Calculated properties

At the BEEF-vdW level, a neutral Fe vacancy (VFe) (site 1 of 2) in FeNi2 in #189 (27-atom cell) shows a mean density of states in a window of roughly ±0.4 eV centred on E_F of 0.956 states/eV per atom, an electron spin polarization in an energy window around E_F of -55.43 %, a total magnetization of the cell of 33 μB and a max. atomic spin moment m_s of 2.861 μB.
According to HSE06 hybrid DFT, Ag3CuF8 in #166 has a calculated largest energy gap near the Fermi level of 0.487 eV, a calculated ε(lowest unoccupied) − ε(highest occupied) of 0.000 eV and a max. atomic spin moment m_s of 1.246 μB.
At the HSE06 hybrid DFT level, a sheet of MnGeSe4 in P2/m (1 layer) (remark: doubtful: it includes the strain energy of another functional's geometry) shows a heat of formation of -0.32 eV per atom.
According to GGA-PBEsol, substitutional Bi on the Ru site (BiRu) in 6H-perovskite Ba3CaRu2O9 (1 in 4) (remark: not the ground state) has a substitution energy of 1.03 eV.
According to rev-vdW-DF2, a neutral Se interstitial in Pt4SSe5Te2 in P1 (24-atom cell, from the pure elements) (remark: doubtful: it includes the strain energy of another functional's geometry) has a formation enthalpy of 2.50 eV.
At the r²SCAN+D3(BJ) level, ScHf3N2 in #164 shows a mean density of states in a window of roughly ±0.4 eV centred on E_F of 0.647 states/eV per atom.
According to PET-MAD-S 1.6 (machine-learned potential), the (010) surface of Ca2RhGeSn in #12 (6.6 Å film) has a specific surface energy of 1.06 J/m^2.
At the WC level, the (110) surface of Co2Ni3 in #139 (3.4 Å film) shows a net magnetic moment μ of 1.17 μB/atom.
According to r2SCAN meta-GGA, a neutral Bi antisite on the Rh site (BiRh) in RhPt2Bi4 in #12 (28-atom cell, from the pure elements) has a formation enthalpy of 2.43 eV.
At the PBEsol+D3(BJ) level, the (100) surface of CaO2 in Pna21 (14.0 Å film) shows a calculated band gap of 2.75 eV.
According to HSE06+D3(BJ), a two-dimensional (2D) nanosheet of ZrTi2Sn2S10 in #12 (1 layer) has an average electron effective mass of 0.54 m_e.
At the r2SCAN meta-GGA level, substitutional Ir on the Ga site (IrGa) in zinc-blende gallium(III) antimonide in #216 (1 in 16) (remark: doubtful) shows a substitution energy of 1.87 eV.